First-principles data

Formula & Symmetry & Functional & Result & lab value \\
\hline
Ga3Si2HSe3 & P-3m1 & r²SCAN+rVV10 & calculated Eg^dir 1.57 eV & - \\
AgP2 & P21/c & HSE06 hybrid DFT & calculated Eg^dir 1.36 eV; density 4.94 g/cm3; decomposition energy (negative if stable) 0 meV per atom & density = 5.01 g/cm³ \\